a 5-atom Mo cluster on bare β-Si3N4(0001), lowest form found, unreacted with the surface by rev-vdW-DF2 (remark: the same calculation in r2SCAN+rVV10 missed its lab check; an atom lies within the surface; includes a change of depth between the clusters; the surface is metastable, as it has a lower form) -> energy to split into adsorbed clusters of 3 and 2 atoms -1.71 eV